First-principles data

MACE-MPA-0 (machine-learned potential) gives Pt8Li in I4/mmm (on the lattice of Pt8Cu) a VRH shear modulus G of 67.37 GPa, a Young's modulus (Voigt–Reuss–Hill average) of 182.5 GPa, an elastic stiffness coefficient c11 of 311.8 GPa, an elastic stiffness coefficient c12 of 144.0 GPa, an elastic stiffness coefficient c13 of 178.2 GPa and an elastic stiffness coefficient c33 of 261.8 GPa. DFT-PBEsol predicts that Co2Pd3Pt4 in C2/m (on the lattice of Co2Pd3Ni4) has a mean nearest-neighbour (NN) spacing of 2.491 Å and a ⟨d⟩ from the Pt site to its 12 NNs of 2.573 Å. SOGGA gives Mn4CoPd15 in P4/mmm (on the lattice of Mn4CoNi15) a net magnetic moment μ of 0.87 μB per atom. HSE06+D3(BJ) predicts that Hf4ZrTiS2Se10 in P1, triclinic (+2% (001) biaxial strain) has a calculated bandgap energy of 1.01 eV. r²SCAN+rVV10 predicts that LaLuAl2O6 in Imm2, orthorhombic has a formation energy per atom of -3.70 eV per atom. HSE12s predicts that Sr3Al in P4/mmm has a lowest optical phonon frequency at Γ (imaginary shown as negative) of 55.49 1/cm. SevenNet-l3i5 (machine-learned potential) gives Ti2TaNbNi2Ge10 in I4/mmm a lowest optical phonon frequency at Γ (imaginary shown as negative) of -82.16 1/cm. DFT-r2SCAN gives LuNbN2 in P63/mmc, hexagonal an a-axis length of 3.149 Å, a c-axis lattice parameter of 10.90 Å, a density of 10.50 g/cm3 and a mean nearest-neighbour (NN) spacing of 2.260 Å. mTASK predicts that MgPd4Ag4 in I4/mmm, tetragonal (+1.5% (110) biaxial strain) has an average DOS within approximately ±0.2 eV of the Fermi level of 0.283 states/eV per atom. EV93 gives LaHgSbS in R-3m, rhombohedral a calculated bandgap energy of 0.00 eV. DD-RSH-CAM predicts that Ca2MnBr6 in R-3 has a net magnetic moment μ of 0.56 μB per atom. DFT-PBEsol predicts that Cd5Cu in Cmmm (at 4 GPa) has an average volume per atom of 18.1 Å³ per atom. DFT-r2SCAN gives urea (CH4N2O) in P-421m a directionally averaged hole effective mass (harmonic mean) of 4.991 mₑ. DFT-PBEsol gives Sc3CoAg2 in P4/mmm (+2.25% biaxial strain in the (001) plane, other dimensions held) (remark: doubtful) an energy relative to the unstrained structure of 11.04 meV/atom. PBEsol+DMFT predicts that Nd2CuO4 in I4/mmm, tetragonal has a largest persistent d-electron local moment in the paramagnet of 0.175 μ_B, an instantaneous d-shell moment (maximum over sites) of 0.764 μ_B and a ratio of the quasiparticle effective mass to the band mass of 1.688. PET-MAD-S 1.6+D3(BJ) (machine-learned potential) gives ordered BCl0.5Br2.5 in Pm, monoclinic a VRH shear modulus G of 4.39 GPa, a Young's modulus (Voigt–Reuss–Hill average) of 11.15 GPa and a VRH Poisson's ratio of 0.270. DFT-r2SCAN predicts that In3Al2N4As in Imm2, orthorhombic (+1.6% (001) biaxial strain) has an a-axis length of 3.480 Å, a unit cell dimension b of 3.637 Å, a c-axis lattice parameter of 24.62 Å, a density of 5.643 g/cm3, a mean nearest-neighbour (NN) spacing of 2.087 Å and a min. In–1NN distance of 2.162 Å. M06-SX predicts that A15 Cr3Ge (ε_[111] = +1%, uniaxial) has an average DOS within approximately ±0.2 eV of the Fermi level of 0.403 states/eV per atom. DFT-HSE06 gives VWIn in P3m1, trigonal (remark: doubtful: it includes the strain energy of another functional's geometry) a formation energy per atom of 0.19 eV per atom. OFR2 gives MgK2SnS4 in P-42m (on the lattice of MgAg2SnS4) a directionally averaged hole effective mass (harmonic mean) of 2.032 mₑ. PBEsol+DMFT predicts that BaSrNiSbO6 in F-43m, cubic has a largest persistent d-electron local moment in the paramagnet of 0.673 μ_B, an instantaneous d-shell moment (maximum over sites) of 1.389 μ_B and a ratio of the quasiparticle effective mass to the band mass of 2.443. DFT-r2SCAN gives Ca2Ir2Al in Immm, orthorhombic (ε_[001] = -1.5%, uniaxial) an average volume per atom of 20.3 Å³ per atom. DFT (LDA) predicts that AuSi4Sb2 in C2/m (+2% biaxial strain in the (001) plane, other dimensions held) has an average DOS within approximately ±0.2 eV of the Fermi level of 0.388 states/eV per atom, an energy relative to the unstrained structure of 9.700 meV/atom and a mean in-plane normal stress in the tension-positive convention of 3.509 GPa. DFT-HSE06 predicts that ilmenite-type ZnTiO3 in R-3, rhombohedral (+2% (0001) biaxial strain) has a (0001) out-of-plane strain of -1.521 %.